DFT results

HLE16 run on ScAl3N4 (P3m1), Si substituting for Al (site 4 of 6), 1 in 18 finished: total magnetic moment per cell = 1.003 μ_B, maximum local spin moment = 0.171 μ_B
optB88-vdW run on Al4 Ir2 Ni1 Ru1 (#99) finished: N(E) within ~0.4 eV of E_F = 0.264 states/eV per atom
r2SCAN run on Au1 In3 Sr2 (#8), Cd incorporated on the In sublattice (Cd_{In}) (site 3 of 3), 1-in-12 replacement finished: N(E) within ~0.4 eV of E_F = 0.434 states/eV per atom
r2SCAN run on In5 La9 Ru4 (#139) finished: N(E) within ~0.4 eV of E_F = 0.690 states/eV per atom
r2SCAN+SOC run on Ba4 Ca5 Sr4 (#2), neutral Ca-on-Ba antisite defect (Ca_{Ba}), periodic cell with 26 atoms finished: N(E) within ~0.4 eV of E_F = 1.343 states/eV per atom
HISS run on Cu2 O7 V2 (#43) (remark: not the ground state) finished: net spin moment = 0.18 μ_B/atom
r2SCAN+rVV10 run on Cr1 Mg2 S8 Y3 (#166), As incorporated on the S sublattice (As_{S}) (next to 1 Mg and 3 Y), 1-in-16 replacement (remark: doubtful) finished: total magnetic moment per cell = 6.997 μ_B
TASK run on Bi1 Ga1 Pt2 Zr2 (#122) finished: calculated max. energy gap near E_F = 1.279 eV, calculated HOMO-LUMO gap = 1.279 eV
HSE12 run on Ag3 P1 Se4 (#31), (100) facet, 15.7 Å thick layer finished: calculated lowest direct bandgap = 2.272 eV
r2SCAN run on Ca3Ir4Si4 (I-42m), Ag substituting for Ir, 1 in 12 finished: lattice parameter along the a axis = 7.449 Å, lattice parameter c = 7.452 Å, mean distance between the dopant and its 4 nearest neighbours = 2.571 Å, volumetric strain based on volume per atom = 1.137 %
PBEsol run on D022 VPd3, (100) facet, 3.8 Å thick layer (remark: not the ground state) finished: mean distance to the closest neighbouring atom = 2.510 Å, slab thickness d between the centres of the outermost atoms = 2.462 Å, shortest interatomic contact = 2.477 Å
PBEsol run on Ir4 Ti4 Zr5 (#87), (110) facet, 22.4 Å thick layer finished: work function Φ = 3.54 eV